Calculated properties

P63/mmc MoSe2(0001) on Cmcm Ta3N5(110); r2SCAN+rVV10 with HSE06 band edges; valence-band edge of MoSe₂ above that of Ta₃N₅: 0.42 eV; conduction-band edge of MoSe₂ above that of Ta₃N₅: -0.41 eV
monoclinic ZrO₂(110)/β-Lu₂Si₂O₇(110) heterointerface; r2SCAN+rVV10 with HSE06 band edges; valence-band edge of ZrO₂ above that of Lu₂Si₂O₇: 0.47 eV; conduction-band edge of ZrO₂ above that of Lu₂Si₂O₇: -1.05 eV
I-42d CuAlTe2(110) on F-43m CdS(110); r2SCAN+rVV10 with dielectric-dependent hybrid r2SCAN band edges; valence-band edge of CuAlTe₂ above that of CdS: 1.80 eV
cubic Si(100)/cubic Ge(100) heterointerface, lattice match 2; r2SCAN+rVV10 with dielectric-dependent hybrid r2SCAN band edges; valence-band edge of Si above that of Ge: -0.82 eV; vs experiment: the interface of Si with Ge: valence band offset = 0.74 eV (Ge's edge is the higher, (100) face, pseudomorphic, strained Ge on Si substrate; derived using calculated deformation potentials, core-level photoemission)
R3m Ga3PO7(11-20) on Fd-3m Si(111); r2SCAN+rVV10 with HSE06 band edges; valence-band edge of Ga₃PO₇ above that of Si: -3.22 eV; conduction-band edge of Ga₃PO₇ above that of Si: 1.13 eV
tetragonal AgGaSe₂(110)/chalcopyrite MgGeAs₂(110) heterointerface; HSE (remark: not checked against measurements); valence-band edge of AgGaSe₂ above that of MgGeAs₂: -0.40 eV; conduction-band edge of AgGaSe₂ above that of MgGeAs₂: -0.52 eV
rhombohedral LiCoO₂(10-14)/tetragonal SnF₄(001) heterointerface; r2SCAN+rVV10 with HSE06 band edges; valence-band edge of LiCoO₂ above that of SnF₄: 3.58 eV; conduction-band edge of LiCoO₂ above that of SnF₄: 2.29 eV
cubic AlAs(110)/cubic AlP(110) heterointerface; r2SCAN+rVV10 with HSE06 band edges; valence-band edge of AlAs above that of AlP: 0.72 eV